Simulation summary

## wurtzite GaN, nearest-neighbor As_N–As_N pair, charge +1, spin 1/2, about Cs symmetry, nucleus: Ga with 2 N at 1.87 Å and 2 As at 2.29 Å, 2.29 Å from the atom with the most spin
HSE06 results
CQ(⁶⁹Ga): -41.2 MHz
EFG asymmetry parameter η: 0.88
N↑ − N↓ in the atom's Voronoi cell: 0.061 electrons
l = 0 projected spin population in the atom's PAW sphere: -0.001 electrons
local p-channel spin population (PAW-sphere projection): 0.040 electrons
d-orbital spin population in the atom's PAW sphere: 0.013 electrons

## β-Ga₂O₃ [C2/m, no. 12], Pd_Ga, charge -1, spin 1, on the Ga site with 6 O at a mean 2.00 Å, about Cs symmetry, nucleus: Ga with 6 O at 1.95 to 2.10 Å, 3.1 Å from the atom with the most spin, mean of 2 alike
DD-PBE0 on HSE06 geometries results
CQ(⁶⁹Ga): 13.8 MHz
N↑ − N↓ in the atom's Voronoi cell: -0.002 electrons